Compound; Symmetry; Functional; Remark; Mean electron effective mass [electron masses]
Ag2In2Te3Se; C2; HSE06 hybrid DFT; -; 0.09
CdZn₃Hg₂S₅Se; Cm, #8; r²SCAN-L; -; 0.10
K2SrGeCl6; R3; BLYP; doubtful; 1.00
MgSn₃O₄; Pmm2, #25; r²SCAN+rVV10; -; 0.40
CrAlSe₃; Cmc2₁, #36; r²SCAN+rVV10; -; 0.78
Mg2GeSiP4; I-4; PBEsol+U; -; 0.39
ZnAt2; I-42d; r2SCAN meta-GGA; -; 0.22
strontium nitride fluoride; R-3m, #166; DFT (PBEsol); -; 0.33
arsenic pentasulfide; Fdd2, #43; r2SCAN meta-GGA; -; 0.84
CaMg₂Se₃; Immm, #71; MS-B86bl; -; 0.19
CdIn2S2Se2; C2; BLYP+D3(BJ); -; 0.13
Pb₂AlNbO₆; Fm-3m, #225; LAK; doubtful; 1.46
CdAt₃; C2, #5; DFT (PBEsol); -; 0.23
Sc2BiSbO8; Cmmm; mBJ; -; 0.41
Cd₂In₂O₅; R3m, #160; r2SCAN meta-GGA; -; 0.14
Ga₂GeSe; I-42d, #122; r2SCAN meta-GGA; -; 0.05